Co$_2$La$_{10}$Cs$_2$I$_{17}$ [C2/m] was studied in r²SCAN+rVV10, where its Co quadrupolar coupling magnitude equals 197 MHz and its highest Co NQR frequency equals 42.0 MHz.
Within r2SCAN meta-GGA, ThIr2Ge2 [P4/nmm] (remark: metallic, and in good metals electrons carry most of the heat) is found to have an electronic part of the thermal conductivity at 300 K derived from the electrical resistivity via the W–F law of 11 W/(m K), a P-wave velocity V$_P$ of 4.52 km/s, a shear sound velocity of 2.25 km/s, an average acoustic velocity of 2.52 km/s, a θ$_{Debye}$ of 285 K and an amorphous limit of the lattice thermal conductivity of 0.72 W/(m K).
ZrMnPt6 [P4/mmm] was studied in r2SCAN meta-GGA, where its formation enthalpy equals -0.83 eV atom⁻¹.
Within r2SCAN meta-GGA, Sc3ZrIr4 [R-3m] is found to have a DOS at the Fermi level (SOC included) of 0.50 per eV per atom and a spin-orbit-corrected cohesive energy E$_{coh}$ of 6.44 eV atom⁻¹.